First-principles data

## Dy12Ge5S28 [No. 1]
r²SCANh results
formation energy: -1.76 eV/atom

## 1T-silicon ditelluride [No. 164]
r²SCAN+rVV10 results
formation energy: 0.04 eV/atom

## Ge3MoO6 [No. 15]
r²SCAN+rVV10 results
modulus of rigidity: 15 GPa
E-modulus: 39 GPa

## Be2GeN4Si [No. 7], (210)-oriented surface
r²SCAN+rVV10 results
surface energy: 2.54 J m-2

## Ruddlesden-Popper Sr2TiO4 [I4/mmm]
G0W0 with the Bethe-Salpeter equation (from r²SCAN) results
lowest direct exciton energy (G0W0+BSE): 3.90 eV
computed binding energy of the exciton associated with the optical gap: 0.42 eV

## K2WSe4 (potassium tetraselenotungstate) [No. 62], (001)-oriented surface
r²SCAN+rVV10 results
ionization potential: 4.90 eV

## KNO2 (potassium nitrite) [No. 14]
r2SCAN results
density ρ: 2.01 g/cm^3
decomposition energy (negative if stable): 19 meV atom⁻¹
crystal binding energy relative to isolated atoms: 3.79 eV/atom
experiment: KNO2 (phase not stated): density = 1.915 g/cm³ (specific gravity)

## Ba9Nb2O(CN2)N8 [P-1]
r²SCAN+rVV10 results
modulus of rigidity: 27 GPa
E-modulus: 70 GPa

## HgS4Zn3 [No. 31]
HSE06 results
computed smallest valence-to-conduction band separation at the same k-point: 2.39 eV
density ρ: 5.12 g/cm^3
decomposition energy (negative if stable): 8 meV atom⁻¹

## Al5In3O12 [No. 230], (110)-oriented surface
r2SCAN results
surface energy: 2.07 J m-2

## ClCuH3N [No. 199], (110)-oriented surface
r²SCAN+rVV10 results
surface energy: 0.20 J m-2

## Cd2CuInS4 [No. 121]
Boltzmann equation in r²SCAN results
wave-like tunneling fraction of the lattice thermal conductivity at 300 K from the Boltzmann transport equation with r2SCAN: 1.64 %
κ_ph anisotropy ratio (max/min, 300 K, r2SCAN-BTE): 1.01
300 K lattice thermal conductivity (LTC) in the lowest-κ direction from r2SCAN Boltzmann transport calculations: 7.90 W/(m K)
mean phonon Γ/ω at 300 K (r2SCAN BTE): 1.91 %
mean phonon thermal conductivity at 300 K calculated with the r2SCAN functional: 8 W/(m K)

## chalcopyrite magnesium silicon arsenide [No. 122]
derived from AMSET without the carriers' screening of phonons (r²SCAN's bands fitted to HSE06's, with spin-orbit coupling), and from the phonons' Boltzmann equation (r²SCAN) results
n-type zT_max at 600 K with κ_lat extrapolated from 300 K: 0.101

## CaBe2Te3 [Imm2]
HSE06 results
cell volume per atom: 28.1 A^3/atom

## SSeSn2 [No. 11], (012)-oriented surface
r2SCAN results
surface energy: 0.17 J m-2

## C4Hf3Zr [No. 221]
Ziman's formula (on r²SCAN's electron-phonon coupling, with PBEsol's spin-orbit correction) results
relative increase in electron-phonon resistivity with temperature at 300 K in r²SCAN (spin-orbit correction included, if any): 0.509 % per K

## MgAg5Al2 [I4/mmm]
r2SCAN results
density ρ: 7.65 g/cm^3
decomposition energy (negative if stable): 34 meV atom⁻¹
DOS at the Fermi level: 0.21 per eV per atom

## CdN2Zr [No. 156]
r2SCAN results
BTE-calculated LTC along the a axis at 300 K using r2SCAN: 7.75 W/(m K)
lattice thermal conductivity along the b axis at 300 K (BTE, r2SCAN): 7.75 W/(m K)
c-axis lattice thermal conductivity at 300 K from the Boltzmann transport equation with r2SCAN: 5.31 W/(m K)
cutoff MFP giving half of the total lattice thermal conductivity at 300 K by the BTE with the r2SCAN meta-GGA: 15.6 nm
directionally averaged lattice thermal conductivity κ_l at 300 K for a monoisotopic composition (Peierls–Boltzmann equation, r2SCAN): 7.05 W/(m K)
four-phonon scattering rate of heat-carrying phonons normalized to their total rate at 300 K (Boltzmann equation, r2SCAN functional): 10.8 %

## LiNSr [No. 131]
rev-vdW-DF2 results
formation energy: -0.63 eV/atom

## CdAlSbTe [R3m], temperature: 300, carriers: holes, doping: 19
r2SCAN results
polar phonon effective energy ħω_eff: 23 meV
AMSET input longitudinal modulus: 77 GPa

## AgCl6CrRb2 [No. 164]
r2SCAN results
formation energy: -1.67 eV/atom

## rock-salt LaSe [Fm-3m]
r²SCAN+rVV10 results
formation energy: -2.27 eV/atom
experiment: formation enthalpy = -398.5 kJ/mol, or -2.065 eV/atom (298.15 K, derived from measured atomisation enthalpy, Knudsen effusion mass spectrometry)

## AgZnGaTe3 [C2221]
r2SCAN results
modulus of rigidity: 20 GPa
E-modulus: 53 GPa

## FeMn2Sn3 [No. 65], species: O2
r2SCAN results
−ΔE_rxn for O2 uptake: 7.44 eV per molecule
O2 mass uptake (step 1): 6.1 %

## Al2SnTe [No. 122]
r²SCAN+rVV10 results
density ρ: 4.15 g/cm^3
decomposition energy (negative if stable): 82 meV atom⁻¹
crystal binding energy relative to isolated atoms: 3.50 eV/atom

## BiO6VZn2 [No. 2]
r2SCAN results
high-frequency dielectric constant ε_∞ (r2SCAN): 4.67

## Cu2CdGeTe2S2 [Pmn21], (120) surface
r2SCAN results
surface energy: 0.22 J m-2

## Ca6HfS8 [Fm-3m]
r2SCAN results
density ρ: 3.11 g/cm^3
decomposition energy (negative if stable): -8 meV atom⁻¹
crystal binding energy relative to isolated atoms: 5.17 eV/atom

## half-Heusler NiSbSc
r²SCAN+rVV10 results
density ρ: 6.74 g/cm^3
decomposition energy (negative if stable): -240 meV atom⁻¹
crystal binding energy relative to isolated atoms: 4.97 eV/atom

## Hf3OZn [No. 63]
r²SCAN+rVV10, with independent particles results
imaginary refractive index k of the film at 193 nm: 1.67
n (film, λ = 193 nm): 1.73

## CdAs2 (cadmium diarsenide) [No. 98]
r2SCAN results
EPC constant λ at a p-type doping level of 0.1 holes/atom (r2SCAN): 1.22
r2SCAN logarithmically averaged phonon energy ħω_log at a doping of 0.1 holes per atom: 7.8 meV
r2SCAN-based critical temperature for superconductivity in anisotropic theory under p-type doping of 0.1 holes per atom: 8.7 K
superconducting T_c at 0.1 holes/atom (r2SCAN): 8.5 K

## BrCrHoO4 [No. 12]
r²SCAN+U results
formation energy: -2.38 eV/atom